Computed values

| Formula | Symmetry | System | Theory | Result |
|---|---|---|---|---|
| C2N2 (dicyanogen) | Pbca, no. 61 | at p = 4 GPa | HSE06+D3 | maximum first-shell C–neighbour separation r_max 1.151 angstrom; relative volume variation -24.10 % |
| Ti2V3C4 | C2/m | at 4 GPa | r²SCAN | maximum first-shell C–neighbour separation r_max 2.133 angstrom; relative volume variation -1.625 % |
| AgCNS | Pnnm, no. 58 | (001) plane strained biaxially by +0.75% | HSE | maximum first-shell C–neighbour separation r_max 1.158 angstrom; perpendicular strain ε⊥ along the (001) normal -0.457 % |
| Sn7C | Pmm2, no. 25 | - | r²SCAN | maximum first-shell C–neighbour separation r_max 2.425 angstrom |